[r2SCAN] CNb2O7 (Amm2): formation energy = -2.33 eV/atom
[r2SCAN] YRhSi2 (Immm): volume = 17.6 Å³/atom